Q: What does HSE give for Ca2ZrSnN4 (space group P2/m, no. 10) (under an applied pressure of 2 GPa) (remark: without LO-TO splitting)?
A: The highest optical phonon frequency at Γ is 643 cm⁻¹.

Q: What does HSE06+BSE give for 4H-silicon carbide ((11-20) biaxial strain, ε = -1.5%)?
A: The real part of the complex refractive index at 589 nm with excitonic effects is 2.683.
Experiment gives unstrained SiC (4H, P63mc) a refractive index of 2.7.

Task: estimate the GGA-PBEsol result for ScZrSnN (space group P63mc).
Answer: average volume per atom 16.6 A^3/atom

Q: What does HSE give for FrLuO2 (space group P63/mmc, no. 194)?
A: The calculated direct gap Eg,dir is 4.266 eV, the harmonic average of the effective mass of holes over crystal directions is 0.803 mₑ, the modulus of rigidity (Hill average) is 45.31 GPa, the polycrystalline Young's modulus (Hill) is 116.1 GPa, the elastic modulus C11 is 203.1 GPa and the elastic modulus C12 is 58.66 GPa.